Simulation summary

| Compound | Space group | System | Method | Remark | Magnetic moment [μB per atom] |
|---|---|---|---|---|---|
| GaCo$_3$Fe$_2$(10-10) | P-3m1 | 6.9 Å film | DFT-r2SCAN | - | 1.8 |
| V$_2$TiC$_2$ | - | (11-20)-oriented film, about 7 Å thick (on the ordered crystal's own axes), with Mo for the outermost Ti | DFT (LDA) | - | 0.0 |
| MgInVCl6 | P312 | (11-20) surface, 9.5 Å film | DFT-r2SCAN | - | 0.2 |
| NbNiSi2 | P4/nmm | (100) surface, 7.1 Å film | DFT-r2SCAN | - | 0.0 |
| yttrium chromate(V) | I4$_1$/amd | (110) surface, 5.0 Å film | DFT-r2SCAN | - | 0.2 |
| Mn6Fe3CoNi2 | Cm | - | DFT-HSE06 | - | 2.8 |
| potassium tetrafluoromanganate(III) | P2$_1$/c | - | BEEF-vdW | - | 0.7 |
| FeCrSb$_4$(110) | P2/m | 11.1 Å film | HSE12s | - | 1.1 |
| NiNbO4 | I41md | (110) surface, 9.3 Å film | DFT-r2SCAN | - | 0.2 |
| FeCo5Zn2 | I4/mmm | (100) surface, 7.9 Å film | DFT-r2SCAN | - | 1.4 |
| Ti2CuAu3 | P4mm | - | DFT-r2SCAN | - | 0.2 |
| CoIr$_3$Si$_2$(110) | Pmc2$_1$ | 3.5 Å film | DFT-HSE06 | - | 0.5 |
| ScFe6Ge6 | P6/mmm | (10-11) surface, 11.3 Å film | DFT-PBEsol | not the ground state | 0.7 |
| BaCuMnSe3 | Cmcm | (110) surface, 11.4 Å film | r2SCAN+rVV10 | - | 0.7 |
| Mn$_2$Ti$_3$Hf(101) | P4/mmm | 8.6 Å film | DFT-r2SCAN | doubtful | 0.2 |
| Mn$_2$YGeSi | - | (100)-oriented film, about 8 Å thick, with Fe for the outermost Mn | DFT-r2SCAN | - | 1.0 |
| Co$_2$Ir$_2$Ru | - | (0001)-oriented film, about 10 Å thick (on the ordered crystal's own axes), with Rh for the outermost Ir | DFT-HSE06 | - | 1.4 |
| ZrCu$_2$F$_8$(101) | I422 | 4.7 Å film | r2SCAN+D3(BJ)-ATM | - | 0.2 |
| NiPd$_2$(100) | C2/m | 9.8 Å film | DFT-HSE06 | - | 0.6 |
| FeRu2Sn3 | Imma | - | MS-B86bl | - | 0.5 |
| NiK$_2$O$_2$(110) | I4/mmm | 8.3 Å film | HISS | - | 0.4 |
| As₃BiCe₂Li₆ | Cm | - | DFT-r2SCAN | - | 0.2 |
| HoSI | Pmmn | two-dimensional crystal, 1 layer | HSE06+D3(BJ) | - | 1.3 |
| HfFe$_2$Si$_2$(010) | Pbcm | 6.9 Å film | DFT-PBEsol | doubtful | 0.2 |
| CoCu2Al2 | I4mm | (110) surface, 8.4 Å film | vdW-DF2 | - | 0.1 |
| Ru$_2$MgBaO$_8$ | I-4 | - | AM05 | - | 0.1 |
| AlCo$_4$W | P-3m1 | - | DFT-r2SCAN | - | 1.1 |
| Ni$_2$PtCo$_3$Mn$_2$ | Cmmm | - | DFT-PBEsol | - | 1.1 |
| SnVWMoS$_8$ | Cm | - | r2SCAN+D3(BJ) | - | 0.1 |
| HgMnK$_2$Cl$_6$(110) | P-1 | 14.4 Å film | GAM | not the ground state | 0.5 |
| AlAgCo$_2$(11-20) | P-6m2 | 4.0 Å film | HISS | - | 1.0 |
| UNI | P4/nmm | - | LDA+U | - | 0.7 |